According to DFT-PBEsol, the RuTaSi (010) surface (space group Pnma) (5.8-Å-thick slab) has a surface energy per unit area of 3.11 J m-2.
At the DFT-PBEsol level, Hf₈Si (space group I4/mmm) shows an E_f of -0.13 eV per atom.
According to DFT-PBEsol, La₆PSb₅ (space group C2/m) has a density of states within about 0.4 eV of the Fermi energy of 0.234 states/eV per atom.
At the DFT-HSE06 level, the InPd₃ (101̄0) surface (space group P6₃/mmc) (9.8-Å-thick slab) (remark: doubtful) shows a density of states within about 0.2 eV of the Fermi energy of 0.268 states/eV per atom.